With r2SCAN+rVV10, we obtain for EuIn31As31S (No. 160) a volume of 28.3 Å³/atom.
With DFT-r2SCAN, we obtain for NiPd5(106) (No. 123) a surface energy of 1.56 J/m2.